Simulation summary

## Ba2SrAs2O8 (space group R-3m, no. 166)
r2SCAN results
calculated lowest direct bandgap: 5.34 eV

## praseodymium zirconium oxide (Pr2Zr2O7) (space group Fd-3m, no. 227)
HSE06 results
remark: 4f levels left out
calculated lowest direct bandgap: 5.39 eV